First-principles data

compound	space group	case	method	quadrupolar coupling constant CQ for nitrogen-14 [MHz]	spin-up minus spin-down electron count in the atom's Voronoi cell [electrons]
wurtzite AlN	-	chromium incorporated on the aluminum sublattice (CrAl), charge +2, spin 1/2, about Cs symmetry, nucleus: N with 1 Cr at 1.79 Å and 3 Al at 1.97 to 2.03 Å, 1.79 Å from the atom with the most spin	r2SCAN on HSE06 geometries	-0.79	-0.026
β-Si3N4	-	palladium incorporated on the silicon sublattice (PdSi), charge -2, spin 1, about Cs symmetry, nucleus: N with 2 Si at 1.62 to 1.64 Å and 1 Pd at 2.03 Å, 2.03 Å from the atom with the most spin, mean of 2 alike	r2SCAN on HSE06 geometries	-1.28	0.109
wurtzite GaN	P6_3mc, hexagonal	germanium-manganese pair (GeGa–MnGa), charge +1, spin 2, about C1 symmetry, nucleus: N with 1 Mn at 1.92 Å and 3 Ga at 1.97 Å, 1.92 Å from the atom with the most spin	r2SCAN on HSE06 geometries	0.88	-0.057
h-BN	P6_3/mmc, hexagonal	nitrogen-vacancy pair (NB–VB), at the measured lattice, charge 0, spin 1/2, about Cs symmetry, nucleus: N with 3 N at 1.23 to 1.39 Å, part of the defect, 3.92 Å from the atom with the most spin	r2SCAN on HSE06 geometries	1.70	-0.003